transition-state theory with Eckart tunneling on PW6B95-D3(BJ)//ωB97X-D3(BJ) gives the gas-phase protolysis Ir(acac)3 + CH3OH → Ir(CH3O)(acac)2 + Hacac (Hacac: acetylacetone (enol), acac: acetylacetonate) (remark: the same calculation in ωB97M-V missed its lab check on rates; in ωB97M-V at 300 °C it's limited by the products' separation, so only an upper bound) a log10 k_HPL at 100 °C (k in cm³/molecule/s) of -30.2, a log10 k_HPL at 200 °C (k in cm³/molecule/s) of -25.2, a log10 k_HPL at 300 °C (k in cm³/molecule/s) of -22.3 and a log10 k_HPL at 400 °C (k in cm³/molecule/s) of -20.8.

GGA-PBEsol gives perovskite-phase SrZrO₃ with 1 magnesium and 1 tungsten co-substituted for zirconium in every 8 formula units (most favorable arrangement found, cell and ions relaxed, space group P1̄, referred to pseudo-cubic axes a ≤ b ≤ c) (remark: not checked against measurements) an a-axis length of 4.057 angstrom, a unit cell parameter b of 4.060 angstrom, a c-axis lattice constant of 4.067 angstrom, a volume per f.u. of 66.99 Å3, a mean octahedron–anion–octahedron bond angle of 156.9 degrees and a maximum lattice angle deviation from 90° of 0.4 degrees.

r2SCAN+rVV10 gives polar orthorhombic (Pca21) Hf0.5Zr0.5O2 with Sr on 6.25% of the cation sites and W on 6.25% of the cation sites (stress-free, one quasi-random Hf14Zr14Sr2W2O64 cell, single domain, axis 1 the long one and 3 along the polarization as counted from fluorite) (remark: not checked against measurements) a C44 of 83 GPa, a C55 of 79 GPa and a C66 of 115 GPa.

RPBE on rescaled PBEsol geometries predicts that adsorbed H* on the (110) facet of cubic RuAl intermetallic (space group Pm3̄m) (unreconstructed vicinal (5 4 1̄) surface, steps along [11̄1], terrace width 10.9 Å, one H atom per 10.3 Å of step length) (remark: the same calculation in r2SCAN+rVV10 missed its lab check; the binding is too near zero to tell its sign) has an energy gain on moving from the preferred terrace site to the preferred step site (positive if more stable at the step) of -0.04 eV, a change in step energy per unit length on moving H from the terrace to the step of 3 meV/Å, a log₁₀(θ_step/θ_terrace) for the most favorable step and terrace sites in the dilute Boltzmann limit at 25 °C of -0.6, a log₁₀(θ_step/θ_terrace) for the most favorable step and terrace sites in the dilute Boltzmann limit at 200 °C of -0.4 and a log₁₀(θ_step/θ_terrace) for the most favorable step and terrace sites in the dilute Boltzmann limit at 400 °C of -0.3.

r2SCAN+rVV10 gives the band of the twist of CH2 bonded to C and N (mixed with the rock of CH3 bonded to C; the lower in wavenumber of 2 such; one mode per cell) at the reacting site before the step O-H* + O-SiH2(NEt2)* → (O)2SiH2* + HNEt2 (earlier: SiH2(NEt2)2 binds at O-H and loses NEt2 as HNEt2) on amorphous InGaZnO4 with 6.9 OH per nm² (1.2 nm² cell) (remark: one small patch, and a learned potential made the glass) an assigned motion's contribution to the vibrational band of 78 %.

r2SCAN with half a core hole predicts that an O atom (neighbours Zn at 2.02 Å (which has 5 O), In at 2.12 Å (6 O), In at 2.12 Å (5 O), In at 2.33 Å (6 O)) in a-InGaZnO (In:Ga:Zn = 10:1:1) (defect-free quenched configuration #5, spectral broadening 1 eV, measured ZnO peak used as the energy calibration standard) (remark: not checked against measurements; a learned potential made the glass) has an O K-edge absorption cross section at the 1st of 2 peaks of 0.75 Mb and an O K-edge absorption cross section at the 2nd of 2 peaks of 1.26 Mb.

r2SCAN-D4/SMD//B3LYP-D4 predicts that the transformation of H₂O₂ plus Cd(OH)(SeH)(H₂O)₂ into H₂O plus Cd(OH)(OSeH)(H₂O)₂ under aqueous conditions (1 M in pure H2O, no dissociation, no explicit solvent waters) (remark: checked against only a few measurements) has a ΔrG(25 °C) of -123.6 kJ mol⁻¹.

r2SCAN+rVV10 gives a P atom (bonded to 3 O and C) of intact adsorbed BuPO3H2 on amorphous SiO₂ with 4.1 F atoms/nm² (surface coverage 0.69 nm⁻²) (remark: one small patch, and a learned potential made the glass; the surface is metastable, as it has a lower form) a shortest P–O bond length of 1.52 angstrom, a largest bonded P–O distance of 1.56 angstrom, a d_P-C of 1.78 angstrom and a vertical offset Δz from the highest non-H atom of the pre-adsorption surface of -1.5 angstrom.

ωB97M-V//ωB97X-D3(BJ) gives gaseous As(NHMe)3 (name: tris(methylamino)arsine) a N 2p character of the vertically ionized orbital of 60 %, an As 4p character of the vertically ionized orbital of 18 %, a H 1s character of the vertically ionized orbital of 8 %, an As 4s character of the vertically ionized orbital of 7 % and a hole-orbital RMS radius (vertical ionisation) of 1.9 angstrom.

LAK on r2SCAN geometries predicts that a Ga atom (bonded to 4 O at 1.84 to 1.86 Å) in amorphous Ga-Zn-O with Ga:Zn = 1:2 (defect-free quenched configuration #4) (remark: such values missed their lab check; a learned potential made the glass) has a nuclear quadrupole coupling constant C_Q of ⁷¹Ga of 10.2 MHz.

collision-limit rate theory on r2SCAN-D4//ωB97X-D3(BJ) gives the vapor-phase ligand metathesis of Ga(C₂H₅)F₂ with Zn(C₂H₅)₂ giving Ga(C₂H₅)₂F and Zn(C₂H₅)F (remark: not checked against measurements; no saddle was found, and the real rate may be far lower; the pair may be trapped as a complex) a log10 of an upper limit on the rate constant (cm³ molecule⁻¹ s⁻¹) at 100 °C in the high-pressure limit of -9.6, a log10 of an upper limit on the rate constant (cm³ molecule⁻¹ s⁻¹) at 200 °C in the high-pressure limit of -9.6, a log10 of an upper limit on the rate constant (cm³ molecule⁻¹ s⁻¹) at 300 °C in the high-pressure limit of -9.6 and a log10 of an upper limit on the rate constant (cm³ molecule⁻¹ s⁻¹) at 400 °C in the high-pressure limit of -9.6.

r²SCAN gives the W interstitial (Wᵢ) in cubic ordered Mg₀.₂₅Zn₀.₇₅Se (space group P4̄3m) (ordered phase of the alloy) a minimum W–Se interatomic distance in charge state +3 of 2.70 angstrom, a minimum W–Zn interatomic distance in charge state +2 of 2.59 angstrom and a minimum W–Zn interatomic distance in charge state +1 of 2.57 angstrom.